We ran r2SCAN+rVV10 on CuSnSeS2 (space group C2/m, #12) and found that its density of states within about 0.2 eV of the Fermi level is 0.445 states/eV per atom.